Formula & Space group & Case & Method & Electronic DOS in a window of about ±0.4 eV centered on the Fermi energy [states/eV per atom] \\
\hline
MgRhGa & P31m & point defect Sn_Mg, 1 of 9 replaced & PBEsol & 0.388 \\
PdPtNi2Ge2 & P4mm & point defect Ga_Ge (next to 4 Ni, 1 Pd and 4 Pt), 1 of 8 replaced & r2SCAN+SOC & 0.217 \\
Hf2ZrS4Te2 & P3m1 & point defect Vac_Zr^×, calculated in a cell of 36 atoms & optB88-vdW & 0.236 \\
fluorite-type AuIn2 & - & point defect Sb_In, 1 of 16 replaced & v2-sregTM & 0.342 \\
YAg6Al4 & P-6m2 & point defect H_i^×, calculated in a cell of 33 atoms & HSE06 & 0.254 \\
AlB2-type TiB2 & P6/mmm & Cd substituting for Ti, 1 in 8 & PBEsol & 0.185 \\
NbPt2 & Immm & - & PBEsol & 0.548 \\
Zr4MoIr3 & I4/mmm & point defect Ru_Ir (site 2 of 2), 1 of 12 replaced & rMS-RPBEl & 0.467 \\